Q: What does SevenNet-l3i5 (machine-learned potential) give for Sr2CdO3 (space group Imm2)?
A: The shear modulus (VRH average) is 44.70 GPa, the isotropic Young's modulus in the Voigt–Reuss–Hill (VRH) scheme is 111.2 GPa, the Poisson's ratio (Voigt–Reuss–Hill average) is 0.244, the longitudinal sound velocity v$_l$ (polycrystalline) is 4.846 km s⁻¹, the polycrystalline transverse sound velocity is 2.819 km s⁻¹ and the Debye temperature Θ$_D$ from the average sound velocity is 365.6 K.

Task: estimate the PET-MAD-S 1.6 (machine-learned potential) result for RbAgF$_5$ (space group C2/m, #12).
Answer: shear modulus (VRH average) 15.07 GPa, isotropic Young's modulus in the Voigt–Reuss–Hill (VRH) scheme 37.89 GPa, Poisson's ratio (Voigt–Reuss–Hill average) 0.257, longitudinal sound velocity v$_l$ (polycrystalline) 3.274 km s⁻¹, polycrystalline transverse sound velocity 1.872 km s⁻¹ and Debye temperature Θ$_D$ from the average sound velocity 246.3 K

Q: What does PBEsol give for Ba$_3$HfSn$_2$O$_9$ (space group P-3m1, #164)?
A: The shear modulus (VRH average) is 98.09 GPa, the isotropic Young's modulus in the Voigt–Reuss–Hill (VRH) scheme is 243.9 GPa, the elastic stiffness constant C$_{11}$ is 287.2 GPa, the elastic stiffness constant C$_{12}$ is 92.04 GPa and the elastic stiffness constant C$_{13}$ is 95.71 GPa.

Task: estimate the PET-OMat-S (machine-learned potential) result for Cu$_3$PSSe$_3$ (space group Cm, #8).
Answer: shear modulus (VRH average) 30.76 GPa, isotropic Young's modulus in the Voigt–Reuss–Hill (VRH) scheme 80.40 GPa, Poisson's ratio (Voigt–Reuss–Hill average) 0.307, longitudinal sound velocity v$_l$ (polycrystalline) 4.665 km s⁻¹, polycrystalline transverse sound velocity 2.463 km s⁻¹ and Debye temperature Θ$_D$ from the average sound velocity 301.6 K

Task: estimate the PET-OMat-S (machine-learned potential) result for AuCu$_2$Sn (space group I-4m2, #119).
Answer: shear modulus (VRH average) 10.29 GPa, isotropic Young's modulus in the Voigt–Reuss–Hill (VRH) scheme 29.89 GPa, elastic stiffness constant C$_{11}$ 112.5 GPa, elastic stiffness constant C$_{12}$ 110.6 GPa, elastic stiffness constant C$_{13}$ 85.77 GPa and elastic stiffness constant C$_{33}$ 140.5 GPa

Task: estimate the PET-OMat-S (machine-learned potential) result for AgCuSb$_2$ (space group Amm2, #38).
Answer: shear modulus (VRH average) 14.74 GPa, isotropic Young's modulus in the Voigt–Reuss–Hill (VRH) scheme 40.66 GPa, Poisson's ratio (Voigt–Reuss–Hill average) 0.379, longitudinal sound velocity v$_l$ (polycrystalline) 3.259 km s⁻¹, polycrystalline transverse sound velocity 1.437 km s⁻¹ and Debye temperature Θ$_D$ from the average sound velocity 167.1 K

Q: What does SevenNet-l3i5+D3(BJ) (machine-learned potential) give for AsPO$_2$F$_6$ (space group P-1, #2)?
A: The shear modulus (VRH average) is 5.65 GPa, the isotropic Young's modulus in the Voigt–Reuss–Hill (VRH) scheme is 14.49 GPa and the Poisson's ratio (Voigt–Reuss–Hill average) is 0.282.

Q: What does PET-OMat-S (machine-learned potential) give for ordered In$_{0.2}$Ga$_{0.8}$As$_{0.2}$Sb$_{0.8}$ (space group R3m, #160)?
A: The shear modulus (VRH average) is 25.73 GPa, the isotropic Young's modulus in the Voigt–Reuss–Hill (VRH) scheme is 64.53 GPa, the elastic stiffness constant C$_{11}$ is 80.14 GPa, the elastic stiffness constant C$_{12}$ is 26.26 GPa, the elastic stiffness constant C$_{13}$ is 22.57 GPa and the elastic stiffness constant C$_{33}$ is 90.94 GPa.

Task: estimate the PET-OMat-S+D3(BJ) (machine-learned potential) result for Sn3Si2Ge (space group Imm2).
Answer: shear modulus (VRH average) 33.64 GPa, isotropic Young's modulus in the Voigt–Reuss–Hill (VRH) scheme 83.63 GPa, Poisson's ratio (Voigt–Reuss–Hill average) 0.243, empirical-model Hv 5.080 GPa, longitudinal sound velocity v$_l$ (polycrystalline) 4.503 km s⁻¹ and polycrystalline transverse sound velocity 2.624 km s⁻¹

Q: What does PET-OMat-S (machine-learned potential) give for Nb$_2$WC$_2$ (space group R3m, #160)?
A: The shear modulus (VRH average) is 123.0 GPa, the isotropic Young's modulus in the Voigt–Reuss–Hill (VRH) scheme is 319.0 GPa, the elastic stiffness constant C$_{11}$ is 445.6 GPa, the elastic stiffness constant C$_{12}$ is 144.0 GPa, the elastic stiffness constant C$_{13}$ is 189.8 GPa and the elastic stiffness constant C$_{33}$ is 416.5 GPa.

Task: estimate the PET-OMAD-S (machine-learned potential) result for Ga5P3As2 (space group I-4m2).
Answer: shear modulus (VRH average) 41.77 GPa, isotropic Young's modulus in the Voigt–Reuss–Hill (VRH) scheme 105.1 GPa, elastic stiffness constant C$_{11}$ 135.9 GPa, elastic stiffness constant C$_{12}$ 27.66 GPa, elastic stiffness constant C$_{13}$ 53.75 GPa and elastic stiffness constant C$_{33}$ 108.9 GPa

Q: What does PET-OMat-S (machine-learned potential) give for TiWMoIr (space group F-43m, #216)?
A: The shear modulus (VRH average) is 100.3 GPa, the isotropic Young's modulus in the Voigt–Reuss–Hill (VRH) scheme is 264.6 GPa, the elastic stiffness constant C$_{11}$ is 379.7 GPa, the elastic stiffness constant C$_{12}$ is 176.4 GPa, the elastic stiffness constant C$_{44}$ is 99.40 GPa and the Poisson's ratio (Voigt–Reuss–Hill average) is 0.319.

Q: What does PET-OMAD-S (machine-learned potential) give for RbAlPH (space group P6$_3$mc, #186)?
A: The shear modulus (VRH average) is 24.18 GPa, the isotropic Young's modulus in the Voigt–Reuss–Hill (VRH) scheme is 60.22 GPa, the elastic stiffness constant C$_{11}$ is 83.99 GPa, the elastic stiffness constant C$_{12}$ is 35.60 GPa, the elastic stiffness constant C$_{13}$ is 19.53 GPa and the elastic stiffness constant C$_{33}$ is 52.72 GPa.

Task: estimate the r2SCAN result for Cd$_5$PbSe$_6$ (space group C2/m, #12).
Answer: shear modulus (VRH average) 29.99 GPa, isotropic Young's modulus in the Voigt–Reuss–Hill (VRH) scheme 77.92 GPa, frequency of the highest optical mode at Γ in the computed cell 168.3 1/cm, mixing energy relative to PbSe and CdSe in the Fm-3m structure -3.33 meV per atom, Poisson's ratio (Voigt–Reuss–Hill average) 0.299 and longitudinal sound velocity v$_l$ (polycrystalline) 3.818 km s⁻¹

Task: estimate the PET-OMAD-S (machine-learned potential) result for SrZnInGa$_2$ (space group Imm2, #44).
Answer: shear modulus (VRH average) 28.51 GPa, isotropic Young's modulus in the Voigt–Reuss–Hill (VRH) scheme 71.90 GPa, Poisson's ratio (Voigt–Reuss–Hill average) 0.261, longitudinal sound velocity v$_l$ (polycrystalline) 3.753 km s⁻¹, polycrystalline transverse sound velocity 2.135 km s⁻¹ and Debye temperature Θ$_D$ from the average sound velocity 253.6 K

Task: estimate the PET-MAD-S 1.6 (machine-learned potential) result for Sn3Zn2SeSTe3 (space group Cm).
Answer: shear modulus (VRH average) 12.83 GPa, isotropic Young's modulus in the Voigt–Reuss–Hill (VRH) scheme 31.70 GPa, Poisson's ratio (Voigt–Reuss–Hill average) 0.236, longitudinal sound velocity v$_l$ (polycrystalline) 2.655 km s⁻¹, polycrystalline transverse sound velocity 1.561 km s⁻¹ and Debye temperature Θ$_D$ from the average sound velocity 164.1 K

Q: What does PET-MAD-S 1.6 (machine-learned potential) give for K2ZnSnBi2 (space group P3m1) (remark: doubtful: the cell is unstable against strain in DFT)?
A: The shear modulus (VRH average) is 6.42 GPa, the isotropic Young's modulus in the Voigt–Reuss–Hill (VRH) scheme is 17.33 GPa, the elastic stiffness constant C$_{11}$ is 42.42 GPa, the elastic stiffness constant C$_{12}$ is 13.12 GPa, the elastic stiffness constant C$_{13}$ is 8.78 GPa and the elastic stiffness constant C$_{33}$ is 29.90 GPa.

Q: What does PET-OMAD-S (machine-learned potential) give for ordered Hf$_{0.75}$Ti$_{0.25}$S$_2$ (space group C2/m, #12)?
A: The shear modulus (VRH average) is 46.96 GPa, the isotropic Young's modulus in the Voigt–Reuss–Hill (VRH) scheme is 114.8 GPa, the Poisson's ratio (Voigt–Reuss–Hill average) is 0.222, the longitudinal sound velocity v$_l$ (polycrystalline) is 4.830 km s⁻¹, the polycrystalline transverse sound velocity is 2.887 km s⁻¹ and the Debye temperature Θ$_D$ from the average sound velocity is 346.8 K.

Q: What does PBEsol give for RaHfO$_3$ (space group Pm-3m, #221)?
A: The shear modulus (VRH average) is 105.5 GPa, the isotropic Young's modulus in the Voigt–Reuss–Hill (VRH) scheme is 261.4 GPa, the elastic stiffness constant C$_{11}$ is 324.6 GPa, the elastic stiffness constant C$_{12}$ is 88.11 GPa and the elastic stiffness constant C$_{44}$ is 97.74 GPa.

Task: estimate the SevenNet-0 (machine-learned potential) result for IrPd$_3$ (space group Pm-3m, #221).
Answer: shear modulus (VRH average) 55.33 GPa, isotropic Young's modulus in the Voigt–Reuss–Hill (VRH) scheme 151.5 GPa, elastic stiffness constant C$_{11}$ 230.1 GPa, elastic stiffness constant C$_{12}$ 173.6 GPa, elastic stiffness constant C$_{44}$ 86.62 GPa and Poisson's ratio (Voigt–Reuss–Hill average) 0.369

Q: What does PET-OMat-S (machine-learned potential) give for Ti$_2$CuSn (space group P4/mmm, #123)?
A: The shear modulus (VRH average) is 49.30 GPa, the isotropic Young's modulus in the Voigt–Reuss–Hill (VRH) scheme is 128.8 GPa, the elastic stiffness constant C$_{11}$ is 145.1 GPa, the elastic stiffness constant C$_{12}$ is 83.28 GPa, the elastic stiffness constant C$_{13}$ is 93.68 GPa and the elastic stiffness constant C$_{33}$ is 169.5 GPa.

Q: What does PET-OMat-S+D3(BJ) (machine-learned potential) give for MgAl$_2$Te$_4$ (space group R-3m, #166)?
A: The shear modulus (VRH average) is 12.21 GPa, the isotropic Young's modulus in the Voigt–Reuss–Hill (VRH) scheme is 31.85 GPa, the elastic stiffness constant C$_{11}$ is 65.06 GPa, the elastic stiffness constant C$_{12}$ is 27.57 GPa, the elastic stiffness constant C$_{13}$ is 11.42 GPa and the elastic stiffness constant C$_{33}$ is 33.30 GPa.

Task: estimate the MACE-MPA-0 (machine-learned potential) result for CaNi$_2$InZn$_2$ (space group P-3m1, #164).
Answer: shear modulus (VRH average) 31.88 GPa, isotropic Young's modulus in the Voigt–Reuss–Hill (VRH) scheme 82.21 GPa, elastic stiffness constant C$_{11}$ 140.2 GPa, elastic stiffness constant C$_{12}$ 57.06 GPa, elastic stiffness constant C$_{13}$ 35.72 GPa and elastic stiffness constant C$_{33}$ 79.55 GPa

Task: estimate the PET-OMAD-S+D3(BJ) (machine-learned potential) result for KLuTe$_2$ (space group R-3m, #166).
Answer: shear modulus (VRH average) 18.07 GPa, isotropic Young's modulus in the Voigt–Reuss–Hill (VRH) scheme 46.36 GPa, elastic stiffness constant C$_{11}$ 58.71 GPa, elastic stiffness constant C$_{12}$ 22.82 GPa, elastic stiffness constant C$_{13}$ 26.42 GPa and elastic stiffness constant C$_{33}$ 51.71 GPa

Q: What does PBEsol give for Mg$_3$Sb$_2$O$_8$ (space group R-3m, #166)?
A: The shear modulus (VRH average) is 51.68 GPa, the isotropic Young's modulus in the Voigt–Reuss–Hill (VRH) scheme is 134.8 GPa, the elastic stiffness constant C$_{11}$ is 193.7 GPa, the elastic stiffness constant C$_{12}$ is 69.29 GPa and the elastic stiffness constant C$_{13}$ is 73.89 GPa.

Task: estimate the PET-MAD-S 1.6+D3(BJ) (machine-learned potential) result for ordered In$_{0.5}$Ga$_{0.5}$S$_{0.5}$Te$_{0.5}$ (space group P-3m1, #164).
Answer: shear modulus (VRH average) 16.76 GPa, isotropic Young's modulus in the Voigt–Reuss–Hill (VRH) scheme 42.08 GPa, elastic stiffness constant C$_{11}$ 67.30 GPa, elastic stiffness constant C$_{12}$ 21.21 GPa, elastic stiffness constant C$_{13}$ 13.44 GPa and elastic stiffness constant C$_{33}$ 39.15 GPa

Q: What does r2SCAN give for ordered Mg$_{0.5}$Cd$_{0.25}$Hg$_{0.25}$Se (space group Pm, #6)?
A: The shear modulus (VRH average) is 10.26 GPa, the isotropic Young's modulus in the Voigt–Reuss–Hill (VRH) scheme is 27.24 GPa, the Poisson's ratio (Voigt–Reuss–Hill average) is 0.328, the longitudinal sound velocity v$_l$ (polycrystalline) is 2.864 km s⁻¹ and the polycrystalline transverse sound velocity is 1.450 km s⁻¹.

Task: estimate the EAM (force field) result for Ta$_6$NiPt (space group Pm-3, #200).
Answer: shear modulus (VRH average) 42.60 GPa, isotropic Young's modulus in the Voigt–Reuss–Hill (VRH) scheme 117.0 GPa, frequency of the highest optical mode at Γ in the computed cell 225.7 1/cm, mixing energy relative to Ta$_3$Pt and Ta$_3$Ni in the Pm-3n structure 5.698 meV per atom, Poisson's ratio (Voigt–Reuss–Hill average) 0.374 and longitudinal sound velocity v$_l$ (polycrystalline) 3.635 km s⁻¹

Q: What does PET-OMat-S (machine-learned potential) give for ordered PbS$_{0.2}$Se$_{0.4}$Te$_{0.4}$ (space group R-3m, #166)?
A: The shear modulus (VRH average) is 20.19 GPa, the isotropic Young's modulus in the Voigt–Reuss–Hill (VRH) scheme is 52.32 GPa, the elastic stiffness constant C$_{11}$ is 68.69 GPa, the elastic stiffness constant C$_{12}$ is 25.11 GPa, the elastic stiffness constant C$_{13}$ is 34.90 GPa and the elastic stiffness constant C$_{33}$ is 57.17 GPa.

Q: What does EAM (force field) give for ZrPt2Cu (space group I4/mmm) (remark: doubtful: it relaxed to a cell whose proportions differ from the given one's by over 8%)?
A: The shear modulus (VRH average) is 31.32 GPa, the isotropic Young's modulus in the Voigt–Reuss–Hill (VRH) scheme is 88.33 GPa, the elastic stiffness constant C$_{11}$ is 198.3 GPa, the elastic stiffness constant C$_{12}$ is 180.7 GPa, the elastic stiffness constant C$_{13}$ is 144.9 GPa and the elastic stiffness constant C$_{33}$ is 167.3 GPa.

Q: What does PBEsol give for SnZrCl$_6$ (space group R-3, #148)?
A: The shear modulus (VRH average) is 10.49 GPa, the isotropic Young's modulus in the Voigt–Reuss–Hill (VRH) scheme is 26.15 GPa, the elastic stiffness constant C$_{11}$ is 29.53 GPa, the elastic stiffness constant C$_{12}$ is 6.22 GPa and the elastic stiffness constant C$_{13}$ is 13.24 GPa.

Q: What does Tersoff (force field) give for ordered Ge$_{0.3}$Si$_{0.7}$ (space group R3m, #160)?
A: The shear modulus (VRH average) is 54.28 GPa, the isotropic Young's modulus in the Voigt–Reuss–Hill (VRH) scheme is 135.8 GPa, the elastic stiffness constant C$_{11}$ is 173.2 GPa, the elastic stiffness constant C$_{12}$ is 54.83 GPa, the elastic stiffness constant C$_{13}$ is 44.41 GPa and the elastic stiffness constant C$_{33}$ is 182.3 GPa.